DFT results

Crystal  System  Theory  Remark  As 3d binding energy shift with respect to the pristine bulk [eV]
ZB gallium monoarsenide  vacancy–Se defect pair (V_Ga–Se_As), charge -2, atom: As with 3 Ga at 2.42 to 2.43 Å, 2.2 Å from the defect  HSE06 ΔSCF on r²SCAN geometries  such values missed their lab check; one k-point can split like atoms by about 0.3 eV  -1.15